Calculated properties

Q: What does r2SCAN give for a neutral Pt-on-Te antisite in PtSTe (C2/m) (36-atom cell)?
A: The near-Fermi-level density of states (DOS, window half-width ≈ 0.4 eV) is 0.236 states/eV per atom.

Q: What does r2SCAN give for a neutral vacant Cu site in tetragonal CuRh2Nb (P4/mmm, No. 123) (pure-element reservoirs, 32-atom supercell)?
A: The energy of formation is 1.69 eV.

Task: estimate the HSE06+D3 result for a two-dimensional structure of β-As2Te3 (R-3m, No. 166) (layer count 1).
Answer: CBM depth below vacuum 4.14 eV

Q: What does MS1 give for a neutral O vacancy (6-fold site) in Ca6NbO8 (I4/mmm) (30-atom cell, from the pure elements) (remark: doubtful: it includes the strain energy of another functional's geometry)?
A: The energy of formation is 7.11 eV.

Task: estimate the MACE-MPA-0 (machine-learned potential) result for orthorhombic Al2Ru3Mo (Cmmm, No. 65).
Answer: bulk elastic modulus 258 GPa

Task: estimate the r2SCAN+SOC result for Ag substituting for Mg in CaMg2Ir (Cmcm) (1 in 16).
Answer: near-Fermi-level density of states (DOS, window half-width ≈ 0.4 eV) 0.418 states/eV per atom

Q: What does LDA give for a (311) slab of face-centered cubic Pd (slab thickness = 10.5 Å)?
A: The near-Fermi-level density of states (DOS, window half-width ≈ 0.2 eV) is 2.240 states/eV per atom.

Task: estimate the r2SCAN+SOC result for a neutral Al-on-Ti antisite (site 2 of 3) in Ti3TaCoAl5 (P4mm) (40-atom cell, from the pure elements) (remark: doubtful: it includes the strain energy of another functional's geometry).
Answer: energy of formation 0.40 eV